When La3As4 (space group Fdd2) is calculated with r²SCAN+rVV10, the E_f is -1.45 eV/atom.